Calculated properties

compound & space group & system & theory & E_vac − E_VBM [eV] \\
\hline
delafossite silver aluminum oxide & R3̄m, no. 166 & (011̄2)-oriented surface & DFT (r2SCAN) & 5.31 \\